| Formula | System | Functional | Remark | Molecular adsorption energy (negative if bound) [eV] |
|---|---|---|---|---|
| pristine Ru(0001) | pentakis(dimethylamido)tantalum adsorbed on a full inhibitor layer of bis(dimethylamino)dimethylsilane (bound by SiMe2(NMe2)2 → SiC6H17N2* + ½ H2; 1.9 per nm²), 1.57 nm² cell | rev-vdW-DF2//r2SCAN+rVV10 | not checked against measurements | -0.61 |
| Cu2O(100) with 5.6 bridging OH per nm² (a model of copper's native oxide) | H2O adsorbed on a full inhibitor layer of bis(dimethylamino)dimethylsilane (bound by SiMe2(NMe2)2 + H* → SiC4H12N* + C2H7N; 1.4 per nm²), 1.43 nm² cell | r2SCAN+rVV10 | this method missed its lab check on layers' densities and losses | -0.69 |
| amorphous SiO2 with 4.1×10¹⁴ OH/cm² | RuO4 adsorbed on a full inhibitor layer of 2,2,6,6-tetramethyl-3,5-heptanedione (enol) (bound by Hthd + OH* → C11H19O2* + H2O; 1.4 per nm²), less one molecule per cell,, 1.45 nm² cell | optB88-vdW//r2SCAN+rVV10 | not checked against measurements; one patch of a glass that a learned potential made; the slab has a lower form | -0.65 |
| amorphous Si3N4, surface groups: 4.3 NH2/nm² + 4.3 NH/nm² | tricarbonyl(trimethylenemethane)ruthenium adsorbed on a full inhibitor layer of HCOOH (bound by HCOOH + NH2* → CHO2* + NH3; 4.3 per nm²), less one molecule per cell,, 1.16 nm² cell | rev-vdW-DF2//r2SCAN+rVV10 | not checked against measurements; one patch of a glass that a learned potential made; the slab has a lower form | -0.53 |
| pristine Cu(111) | tetrakis(ethylmethylamido)hafnium adsorbed on a full inhibitor layer of butanethiol (bound by BuSH → C4H9S* + ½ H2; 6.1 per nm²), less one molecule per cell,, 1.48 nm² cell | optB88-vdW//r2SCAN+rVV10 | not checked against measurements | -0.93 |
| hydroxylated monoclinic ZrO2(-111), with 4.5 bridging OH per nm² | butylphosphonic acid adsorbed, 1.33 nm² cell | r2SCAN+rVV10 | not checked against measurements; includes a rearrangement of the surface | -2.47 |
| clean TiN(100) surface | MoO2Cl2 adsorbed on a full inhibitor layer of trimethoxy(phenyl)silane (bound by SiPh(OMe)3 → SiC8H11O2* + CH3O*; 1.1 per nm²), less one molecule per cell,, 1.78 nm² cell | rev-vdW-DF2//r2SCAN+rVV10 | not checked against measurements | -4.40 |
| pristine W(110) | MoCl5 adsorbed on a full inhibitor layer of thiophene (bound by thiophene → C4H4S*; 2.7 per nm²), 1.48 nm² cell | optB88-vdW//r2SCAN+rVV10 | not checked against measurements; the adsorbed precursor is ionized, so this holds only at about one per cell | -1.72 |
| a-MoO3 surface (4.1 OH nm⁻²) representing the native oxide of molybdenum | H2 adsorbed, 1.46 nm² cell | rev-vdW-DF2//r2SCAN+rVV10 | not checked against measurements; one patch of a glass that a learned potential made | -0.12 |
| amorphous Al2O3 with 7.2×10¹⁴ OH/cm² | tetraisopropoxohafnium adsorbed, 2.22 nm² cell | rev-vdW-DF2//r2SCAN+rVV10 | not checked against measurements; includes a surface proton's move; one patch of a glass that a learned potential made; the slab has a lower form | -2.32 |
| pristine Mo(110) | HfCl4 adsorbed on a full inhibitor layer of pyridine (bound by pyridine → C5H4N* + ½ H2; 4.6 per nm²), less one molecule per cell,, 1.54 nm² cell | r2SCAN+rVV10 | not checked against measurements; the inhibitors move aside, over an unknown barrier | -1.49 |
| amorphous TiO2 with 4.1 OH per nm² | H2 adsorbed on a full inhibitor layer of 3-hexyne (bound by hexyne + H* → C6H11*; 2.7 per nm²), 1.46 nm² cell | r2SCAN+rVV10 | this method missed its lab check on layers' densities and losses; one patch of a glass that a learned potential made | -0.07 |
| bare C54-TiSi2(001) | MoO2Cl2 adsorbed on a full inhibitor layer of pyridine (bound by pyridine → C5H4N* + H*; 3.8 per nm²), less one molecule per cell,, 1.57 nm² cell | r2SCAN+rVV10 | not checked against measurements; the slab has a lower form | -1.79 |
| amorphous HfO2 with 6.7×10¹⁴ OH/cm² | tetrakis(dimethylamido)hafnium adsorbed on a full inhibitor layer of pivalic acid (bound by tBuCOOH + OH* → C5H9O2* + H2O; 3.3 per nm²), 1.19 nm² cell | optB88-vdW//r2SCAN+rVV10 | not checked against measurements; one patch of a glass that a learned potential made | -0.87 |